Calculated properties

LDA run on MnCrIr6Si8 [R3] finished: magnetic moment = 0.17 Bohr magnetons per atom